Simulation summary

Lu2Pt5Si2 (P4/mmm) was studied in PET-OMat-S (machine-learned potential), where its elastic constant C44 equals 79.49 GPa, its polycrystalline Poisson's ratio ν (Hill average) equals 0.342, its longitudinal sound speed in the polycrystalline material equals 4.007 km s⁻¹, its transverse sound velocity vt of the polycrystalline aggregate equals 1.962 km s⁻¹ and its ΘD (elastic) equals 255.6 K. Within PET-OMat-S (machine-learned potential), Hf₄CdGaN₂ (P-6m2) is found to have an elastic constant C44 of 72.28 GPa, a polycrystalline Poisson's ratio ν (Hill average) of 0.269, a longitudinal sound speed in the polycrystalline material of 4.534 km s⁻¹, a transverse sound velocity vt of the polycrystalline aggregate of 2.548 km s⁻¹ and a ΘD (elastic) of 333.0 K. ZrIrCuIn (F-43m) was studied in DFT (r2SCAN), where its elastic constant C44 equals 71.90 GPa, its polycrystalline Poisson's ratio ν (Hill average) equals 0.379, its longitudinal sound speed in the polycrystalline material equals 4.450 km s⁻¹, its transverse sound velocity vt of the polycrystalline aggregate equals 1.963 km s⁻¹ and its ΘD (elastic) equals 256.7 K. ScPd₂Co (P4/mmm) was studied in MACE-MPA-0 (machine-learned potential), where its elastic constant C44 equals 80.94 GPa, its polycrystalline Poisson's ratio ν (Hill average) equals 0.305, its longitudinal sound speed in the polycrystalline material equals 5.053 km s⁻¹, its transverse sound velocity vt of the polycrystalline aggregate equals 2.679 km s⁻¹ and its ΘD (elastic) equals 359.1 K. ZnMoO₄ (I4₁/a) was studied in vdW-DF-cx, where its elastic constant C44 equals 15.55 GPa. MnFe₃Co (I4mm) was studied in SevenNet-l3i5 (machine-learned potential) (remark: doubtful: it relaxed to a cell whose proportions differ from the given one's by over 8%), where its elastic constant C44 equals 134.4 GPa, its polycrystalline Poisson's ratio ν (Hill average) equals 0.360, its longitudinal sound speed in the polycrystalline material equals 6.390 km s⁻¹, its transverse sound velocity vt of the polycrystalline aggregate equals 2.992 km s⁻¹ and its ΘD (elastic) equals 442.8 K. Within PET-OMat-S (machine-learned potential), Pd₉NiSb₂ (P4/mmm) is found to have an elastic constant C44 of 60.21 GPa, a polycrystalline Poisson's ratio ν (Hill average) of 0.364, a longitudinal sound speed in the polycrystalline material of 4.347 km s⁻¹, a transverse sound velocity vt of the polycrystalline aggregate of 2.009 km s⁻¹ and a ΘD (elastic) of 268.4 K. LaMn2In2B (P4/mmm) was studied in PET-OMat-S (machine-learned potential), where its elastic constant C44 equals 68.37 GPa, its polycrystalline Poisson's ratio ν (Hill average) equals 0.190, its longitudinal sound speed in the polycrystalline material equals 4.475 km s⁻¹, its transverse sound velocity vt of the polycrystalline aggregate equals 2.768 km s⁻¹ and its ΘD (elastic) equals 344.5 K. Within MACE-MPA-0 (machine-learned potential), CaMgPH (P63mc) is found to have an elastic constant C44 of 41.19 GPa, a polycrystalline Poisson's ratio ν (Hill average) of 0.238, a longitudinal sound speed in the polycrystalline material of 6.841 km s⁻¹, a transverse sound velocity vt of the polycrystalline aggregate of 4.009 km s⁻¹ and a ΘD (elastic) of 500.0 K. Zn₃Hg₃S₄Te₂ (P3m1) was studied in MACE-MPA-0 (machine-learned potential), where its elastic constant C44 equals 9.79 GPa, its polycrystalline Poisson's ratio ν (Hill average) equals 0.388, its longitudinal sound speed in the polycrystalline material equals 2.928 km s⁻¹, its transverse sound velocity vt of the polycrystalline aggregate equals 1.255 km s⁻¹ and its ΘD (elastic) equals 141.6 K. Within PET-MAD-S 1.6 (machine-learned potential), RbAgPtF₆ (P312) is found to have an elastic constant C44 of 10.92 GPa, a polycrystalline Poisson's ratio ν (Hill average) of 0.408, a longitudinal sound speed in the polycrystalline material of 2.519 km s⁻¹, a transverse sound velocity vt of the polycrystalline aggregate of 0.995 km s⁻¹ and a ΘD (elastic) of 124.6 K. CdLa₂MnO₆ (R-3) was studied in DFT (r2SCAN), where its elastic constant C44 equals 32.11 GPa, its maximum site-projected spin moment equals 2.647 Bohr magnetons, its polycrystalline Poisson's ratio ν (Hill average) equals 0.372, its longitudinal sound speed in the polycrystalline material equals 5.457 km s⁻¹, its transverse sound velocity vt of the polycrystalline aggregate equals 2.460 km s⁻¹ and its ΘD (elastic) equals 352.2 K.